According to transition-state theory on HSE06-D3(BJ)//r2SCAN+rVV10, tricarbonyl(trimethylenemethane)ruthenium adsorbed on α-cristobalite SiO2(101) surface with a single-silanol density of 4.9 nm⁻² (1.63 nm² cell) (remark: not checked against measurements) has an Arrhenius activation energy of molecular desorption at 250 °C of 0.54 eV, a log10 of the rate coefficient for molecular desorption in s⁻¹ at 150 °C of 10.3, a log10 of the rate coefficient for molecular desorption in s⁻¹ at 250 °C of 11.5, a log10 of the rate coefficient for molecular desorption in s⁻¹ at 350 °C of 12.3 and a log10 of the rate coefficient for molecular desorption in s⁻¹ at 450 °C of 12.9.
According to transition-state theory on r2SCAN+rVV10, bis(ethylcyclopentadienyl)ruthenium adsorbed on HfO2 (amorphous, bare surface) (1.19 nm² cell) (remark: crowded by its periodic images; one patch of a glass that a learned potential made) has an Arrhenius activation energy of molecular desorption at 250 °C of 1.40 eV, a log10 of the frequency factor for molecular desorption in s⁻¹ at 250 °C of 17.6, a log10 of the rate coefficient for molecular desorption in s⁻¹ at 150 °C of 0.8, a log10 of the rate coefficient for molecular desorption in s⁻¹ at 250 °C of 4.0, a log10 of the rate coefficient for molecular desorption in s⁻¹ at 350 °C of 6.2 and a log10 of the rate coefficient for molecular desorption in s⁻¹ at 450 °C of 7.7.